| formula | theory | remark | result |
|---|---|---|---|
| WSeTe/phosphorene heterobilayer | HSE06 with r2SCAN's spin-orbit shift | - | calculated bandgap of phosphorene 1.554 eV; calculated bandgap of WSeTe 1.493 eV |
| SnS₂/BiOI heterobilayer | HSE06 with r2SCAN's spin-orbit shift | - | calculated bandgap of BiOI 2.015 eV; calculated bandgap of SnS₂ 2.457 eV |
| In2Se3-tet/Mo₀.₂₅W₀.₇₅Te₂ heterobilayer | HSE06 with r2SCAN's spin-orbit shift | - | calculated bandgap of Mo₀.₂₅W₀.₇₅Te₂ 1.223 eV; calculated bandgap of In₂Se₃-tet 1.504 eV |
| Mo₀.₂₅W₀.₇₅S₂/PtSSe heterobilayer | HSE06 with r2SCAN's spin-orbit shift | - | calculated bandgap of PtSSe 2.111 eV; calculated bandgap of Mo₀.₂₅W₀.₇₅S₂ 2.048 eV |
| SnS/SnS₂ heterobilayer | HSE06 with r2SCAN's spin-orbit shift | unreliable, as it has next to no gap | calculated bandgap of SnS₂ 2.457 eV; calculated bandgap of SnS 2.126 eV |
| BiOI/In2Se3-oct heterobilayer | HSE06 with r2SCAN's spin-orbit shift | - | calculated bandgap of In₂Se₃-oct 1.504 eV; calculated bandgap of BiOI 2.015 eV |
| Mo₀.₂₅W₀.₇₅S₂/HfS₂ heterobilayer | HSE06 with r2SCAN's spin-orbit shift | - | calculated bandgap of HfS₂ 2.007 eV; calculated bandgap of Mo₀.₂₅W₀.₇₅S₂ 2.048 eV |
| SbI₃/MoTe₂ heterobilayer | HSE06 with r2SCAN's spin-orbit shift | - | calculated bandgap of MoTe₂ 1.367 eV; calculated bandgap of SbI₃ 2.416 eV |
| SnSe/ZnPS₃ heterobilayer | HSE06 with r2SCAN's spin-orbit shift | - | calculated bandgap of ZnPS₃ 3.430 eV; calculated bandgap of SnSe 1.510 eV |
| ZrNBr/HfS₃ heterobilayer | HSE06 with r2SCAN's spin-orbit shift | - | calculated bandgap of HfS₃ 1.937 eV; calculated bandgap of ZrNBr 2.579 eV |
| phosphorene/CdI₂ heterobilayer | HSE06 with r2SCAN's spin-orbit shift | - | calculated bandgap of CdI₂ 3.116 eV; calculated bandgap of phosphorene 1.554 eV |
| phosphorene/PtSe₂ heterobilayer | HSE06 with r2SCAN's spin-orbit shift | - | calculated bandgap of PtSe₂ 1.741 eV; calculated bandgap of phosphorene 1.554 eV |